First-principles data

paramontroseite vanadium(IV) oxide, -2.4% biaxial strain in the (010) plane, other dimensions held
functional: DFT (PBEsol)
theoretical band-gap energy: 0.00 eV
experiment: unstrained VO2 (monoclinic M1, P21/c): band gap = 0.7 eV (approximate, insulating phase below 68 C)

PbZnTe2 (space group R3m), -1% biaxial strain in the (0001) plane
functional: DFT-LDA
remark: without LO-TO splitting
highest phonon wavenumber at q = 0 (without LO–TO splitting): 212 1/cm

As4GeS8 (space group F-43m)
functional: rSCAN
onset energy of strong light absorption (abs. coeff. 10/μm): 1.860 eV
reflectivity at 589 nm: 37.75 %
n at 589 nm: 4.078
extinction coefficient at 589 nm: 0.646
n at 193 nm: 1.631
extinction coefficient at 193 nm: 2.139

GaIn2Sc4N7 (space group #107), +1.6% uniaxial strain along [001]
functional: DFT (PBEsol)
remark: doubtful: the gap is so narrow that the bands may be crossed or inverted
theoretical band-gap energy: 0.10 eV

CrTi5 (space group #65), +4.5% shear strain between [001] and [010]
functional: r2SCAN meta-GGA
near-Fermi-level density of states (DOS, window half-width ≈ 0.2 eV): 1.133 states/eV per atom
elastic strain energy: 4.876 meV/atom
tangential stress: 2.148 GPa

CuLaCaSSe2 (space group #63)
functional: HSE06 hybrid DFT
theoretical band-gap energy: 1.82 eV

Y2C3 (space group I-43d), -3% uniaxial strain along [110], other dimensions held
functional: DFT (PBEsol)
near-Fermi-level density of states (DOS, window half-width ≈ 0.4 eV): 0.335 states/eV per atom
elastic strain energy: 9.755 meV/atom
σ_uniaxial (tensile > 0): -7.041 GPa

Al4CuNi3 (space group #10)
functional: r2SCAN meta-GGA
E_f: -0.51 eV atom⁻¹

CuNpSbO (space group #129)
functional: r2SCAN+SOC
near-Fermi-level density of states (DOS, window half-width ≈ 0.2 eV): 0.796 states/eV per atom
largest local magnetic moment (spin contribution): 3.304 μB
largest orbital moment magnitude on any atom: 1.543 μB

Cd2Au3PdCa2 (space group #156), on the lattice of Ca2PdAu3In2
functional: HSEsol+SOC
near-Fermi-level density of states (DOS, window half-width ≈ 0.2 eV): 0.380 states/eV per atom

Cu2NCl (space group #187)
functional: DFT (PBEsol)
near-Fermi-level density of states (DOS, window half-width ≈ 0.4 eV): 0.777 states/eV per atom
electron spin polarization in an energy window around EF: 0.57 %
largest local magnetic moment (spin contribution): 0.966 μB

AmCl3 (space group P63/m)
functional: PBEsol+SOC
net magnetic moment μ: 1.41 Bohr magnetons per atom

Sc3P2Bi (space group P63/mmc), -1.5% uniaxial strain along [0001]
functional: r2SCAN meta-GGA
elastic strain energy: 1.695 meV/atom
σ_uniaxial (tensile > 0): -1.572 GPa

Ni4Ti2ZrHfSi4 (space group #8), +1.6% uniaxial strain along [100]
functional: v2-sregTM
near-Fermi-level density of states (DOS, window half-width ≈ 0.4 eV): 0.636 states/eV per atom

MgMnF6 (space group Fm-3m), spins 90° spiral
functional: DFT-LDA
net magnetic moment μ: 0.00 Bohr magnetons per atom

C18H4Cl4N4S4 (space group #2), at 1 GPa
functional: DD-r2SCANH
remark: doubtful: the k-mesh, or the interpolation on it, may be too coarse
theoretical band-gap energy: 2.20 eV